Calculated properties

* the reaction MoBr4* → MoBr3* + Br* on Si-terminated Mo3Si(110) precovered with 14.8 H per nm², 1.35 nm² cell: rev-vdW-DF2 (remark: this method missed its lab check on clean surfaces' barriers; the layer rearranges into a higher form than its reference, and a lower one may exist; an adsorbed state may be short-lived) intrinsic activation energy of the surface step, from the adsorbed reactant 0.32 eV
* reaction Ru(chd)(CO)* → Ru(chd)* + CO* on Al/Ru-terminated RuAl(110), chd: 1,3-cyclohexadiene: RPBE//rev-vdW-DF2 intrinsic activation energy of the surface step, from the adsorbed reactant 0.25 eV
* adsorbed CH₃C(CH₂)CH₃ → adsorbed CH₃C(CH₂)CH₂ + adsorbed H on θ-CuAl₂(101) with Al/Cu termination: optB88-vdW//rev-vdW-DF2 (remark: the same calculation in rev-vdW-DF2 missed its lab check) intrinsic activation energy of the surface step, from the adsorbed reactant 0.66 eV, energy of the activated complex relative to the reactant in the gas phase 0.14 eV
* reaction SiH3CH3* → CH3* + SiH3* on Si-terminated CoSi2(111) precovered with 4.0 (Cp) per nm², slab cell with a surface area of 1.49 nm²: rev-vdW-DF2 (remark: this method missed its lab check on clean surfaces' barriers; the layer has a lower arrangement that the search missed; the barrier may be too high, as the path starts above the reactants' lowest state; a structure isn't fully relaxed; the barrier may be too low, as DFT didn't follow the whole path) intrinsic activation energy of the surface step, from the adsorbed reactant 2.69 eV, energy of the activated complex relative to the reactant in the gas phase 2.34 eV
* the reaction Ir(CH3C(O)CHC(CH2)O)(acac)* → Ir(acac)* + CH3C(O)CHC(CH2)O* on Al/Ir-terminated IrAl(110), acac: acetylacetonate: RPBE//rev-vdW-DF2 intrinsic activation energy of the surface step, from the adsorbed reactant 0.44 eV
* SiH(CH₃)₃* → Si(CH₃)₃* + H* on Ir(111) with 1.9 hfac ligands per nm² preadsorbed, 1.61 nm² cell, hfac: hexafluoroacetylacetonate: optB88-vdW//rev-vdW-DF2 (remark: the same calculation in rev-vdW-DF2 missed its lab check on clean surfaces' barriers) intrinsic activation energy of the surface step, from the adsorbed reactant 0.04 eV
* the reaction Ni(tmeda)(CH3)Cl* → Ni(tmeda)Cl* + CH3* on Al-terminated NiAl(100), tmeda: tetramethylethylenediamine: optB88-vdW//rev-vdW-DF2 (remark: the same calculation in rev-vdW-DF2 missed its lab check; a bond is so stretched that an adsorbate may be little more than its pieces; the saddle has no imaginary mode on a rigid slab) intrinsic activation energy of the surface step, from the adsorbed reactant 0.32 eV
* SiClN(CH₃)₂(ads) → N(CH₃)₂(ads) + SiCl(ads) on Mo/Si-terminated t-MoSi₂(110): rev-vdW-DF2 (remark: this method missed its lab check) intrinsic activation energy of the surface step, from the adsorbed reactant 0.86 eV
* BF₃(a) → BF₂(a) + F(a) on the Rh(100) facet: r²SCAN+rVV10//rev-vdW-DF2 (remark: the same calculation in rev-vdW-DF2 missed its lab check) intrinsic activation energy of the surface step, from the adsorbed reactant 0.57 eV, energy of the activated complex relative to the reactant in the gas phase 0.25 eV
* the reaction RhCl3* → RhCl2* + Cl* on Si-terminated MnP-type RhSi(011) (axes b < a < c) precovered with 15.2 H per nm², 1.58 nm² cell: RPBE//rev-vdW-DF2 (remark: an adsorbed state may be short-lived; the saddle has no imaginary mode on a rigid slab) intrinsic activation energy of the surface step, from the adsorbed reactant 0.96 eV
* reaction Ni(CO)4* → Ni(CO)3* + CO* on Ni-terminated δ-Ni2Si(100) (axes b < a < c) precovered with 5.7 CH3 per nm², slab cell with a surface area of 1.05 nm²: r²SCAN+rVV10//rev-vdW-DF2 (remark: the same calculation in rev-vdW-DF2 missed its lab check on clean surfaces' barriers; the layer rearranges into a higher form than its reference, and a lower one may exist; it may split as it lands; the saddle is mainly another motion than the bond's breaking) intrinsic activation energy of the surface step, from the adsorbed reactant 0.32 eV
* acac ligand loss from Al(acac)* to give Al* + acac* on Co(0001), acac: acetylacetonate: r²SCAN+rVV10//rev-vdW-DF2 (remark: the same calculation in rev-vdW-DF2 missed its lab check; DFT didn't follow the whole path) intrinsic activation energy of the surface step, from the adsorbed reactant 1.58 eV
* H transfer from adsorbed CH₃CH(CH₃)NCH₂ to the Ni/Si-terminated NiSi(010) surface (unit cell with b < a < c) to give CH₃CH(CH₃)NCH* and H*: r²SCAN+rVV10//rev-vdW-DF2 (remark: the same calculation in rev-vdW-DF2 missed its lab check) intrinsic activation energy of the surface step, from the adsorbed reactant 1.17 eV, energy of the activated complex relative to the reactant in the gas phase -1.75 eV
* the reaction CNH2* → NH2* + C* on Pt(111): r²SCAN+rVV10//rev-vdW-DF2 (remark: the same calculation in rev-vdW-DF2 missed its lab check) intrinsic activation energy of the surface step, from the adsorbed reactant 1.98 eV
* SiH₃Cl* → SiH₃* + Cl* on Co/Si-terminated CoSi(100) with 0.6 iPr-dad per nm², 1.56 nm² cell, iPr-dad: 1,4-diisopropyl-1,4-diazabutadiene: optB88-vdW//rev-vdW-DF2 (remark: the same calculation in rev-vdW-DF2 missed its lab check on clean surfaces' barriers; it may split as it lands) intrinsic activation energy of the surface step, from the adsorbed reactant 0.44 eV
* reaction NiCp(NO)* → Ni(cyclo[CCHCHCHCH])(NO)* + H* on Si-terminated NiSi2(111) precovered with 2.6 N(CH3)2 per nm², slab cell with a surface area of 1.15 nm²: RPBE//rev-vdW-DF2 (remark: the barrier may be too low, as DFT didn't follow the whole path; the reactant is unbound in this method, so this means little) intrinsic activation energy of the surface step, from the adsorbed reactant 1.83 eV
* the reaction Mo(NH3)P(PF3)3* → MoP(PF3)3* + NH3* on Mo/N-terminated β-Mo2N(001): optB88-vdW//rev-vdW-DF2 (remark: the same calculation in rev-vdW-DF2 missed its lab check) intrinsic activation energy of the surface step, from the adsorbed reactant 0.18 eV
* reaction Sc(N(CH3)2)3* → Sc(N(CH3)2)2* + N(CH3)2* on Al/Sc-terminated Al3Sc(111) precovered with 10.3 Sc per nm², slab cell with a surface area of 2.03 nm²: r²SCAN+rVV10//rev-vdW-DF2 (remark: the same calculation in rev-vdW-DF2 missed its lab check on clean surfaces' barriers; may include the slab's own magnetism) intrinsic activation energy of the surface step, from the adsorbed reactant 0.74 eV, energy of the activated complex relative to the reactant in the gas phase -4.25 eV, transition-state energy relative to that on the clean surface, both referenced to the gas phase -2.05 eV
* the reaction MoO2F2* → MoO2F* + F* on Mo(110) precovered with 14.3 Zn per nm², 1.12 nm² cell: rev-vdW-DF2 (remark: this method missed its lab check on clean surfaces' barriers) intrinsic activation energy of the surface step, from the adsorbed reactant 0.57 eV, energy of the activated complex relative to the reactant in the gas phase -0.55 eV, transition-state energy relative to that on the clean surface, both referenced to the gas phase 3.05 eV
* H atom transfer from adsorbed CH₃O to the Si-terminated Mo₅Si₃(110) surface, leaving HCHO*: r²SCAN+rVV10//rev-vdW-DF2 (remark: the same calculation in rev-vdW-DF2 missed its lab check) intrinsic activation energy of the surface step, from the adsorbed reactant 1.54 eV
* the reaction CH3CH2C* → CH3CHC* + H* on Al/Cu-terminated η2-CuAl(001) (axes b < c < a): rev-vdW-DF2 (remark: this method missed its lab check) intrinsic activation energy of the surface step, from the adsorbed reactant 1.11 eV
* the reaction Hf(NH2)(Cp)* → Hf(NH2)* + (Cp)* on Hf/N-terminated HfN(100): RPBE//rev-vdW-DF2 (remark: the saddle has no imaginary mode on a rigid slab; close to its periodic image, so may depend on the cell's size; DFT didn't follow the whole path) intrinsic activation energy of the surface step, from the adsorbed reactant 1.96 eV
* reaction Ti(NH2)Cp2* → Ti(NH2)(Cp)* + (Cp)* on N/Ti-terminated TiN(100): RPBE//rev-vdW-DF2 intrinsic activation energy of the surface step, from the adsorbed reactant 0.04 eV
* reaction RuCp2* → Ru(Cp)* + (Cp)* on Ru(10-15) precovered with 8.9 NH per nm², slab cell with a surface area of 1.69 nm²: rev-vdW-DF2 (remark: this method missed its lab check on clean surfaces' barriers) intrinsic activation energy of the surface step, from the adsorbed reactant 1.38 eV, energy of the activated complex relative to the reactant in the gas phase 0.55 eV
* the reaction AlH(CH3)2Cl* → Al(CH3)2Cl* + H* on Al-terminated Al3Ta(110): r²SCAN+rVV10//rev-vdW-DF2 (remark: the same calculation in rev-vdW-DF2 missed its lab check) intrinsic activation energy of the surface step, from the adsorbed reactant 0.25 eV
* H atom transfer from adsorbed CH₃N(CH₂)CH₂ to the Al-terminated Ni₂Al₃(101̄1) surface, leaving CH₃N(CH)CH₂*: RPBE//rev-vdW-DF2 intrinsic activation energy of the surface step, from the adsorbed reactant 1.09 eV
* the reaction SiH3CH3* → SiH2CH3* + H* on Ru/Si-terminated CsCl-type RuSi(110) precovered with 13.4 O per nm², 0.97 nm² cell: RPBE//rev-vdW-DF2 (remark: the surface itself rearranges; the layer rearranges into a lower form than its reference; it may split as it lands; the layer has a lower arrangement that the search missed; counts from the reactant's rearranged layer; the top may be too high, as its layer is in a higher form than the reactant's; may include a further rebuilding of the surface; the barrier may be too low, as DFT didn't follow the whole path; the reactant is unbound in this method, so this means little) intrinsic activation energy of the surface step, from the adsorbed reactant 1.95 eV
* the reaction Si3H8* → SiH3SiH2SiH2* + H* on Si-terminated C54-TiSi2(111) precovered with 4.4 CH3CH(CH3)O per nm², 1.36 nm² cell: rev-vdW-DF2 (remark: this method missed its lab check on clean surfaces' barriers; the surface itself rearranges; the layer rearranges into a lower form than its reference; an adsorbed state may be short-lived; it may split as it lands; the layer has a lower arrangement that the search missed; the saddle has no imaginary mode on a rigid slab; counts from the reactant's rearranged layer; the top may be too high, as its layer is in a higher form than the reactant's; the search may have missed a lower arrangement of the layer; the barrier may be too low, as DFT didn't follow the whole path) intrinsic activation energy of the surface step, from the adsorbed reactant 2.00 eV
* the reaction CH3CH(CH2)CH3* → CH3C(CH2)CH3* + H* on Al-terminated D023-ZrAl3(110): r²SCAN+rVV10//rev-vdW-DF2 (remark: the same calculation in rev-vdW-DF2 missed its lab check) intrinsic activation energy of the surface step, from the adsorbed reactant 0.95 eV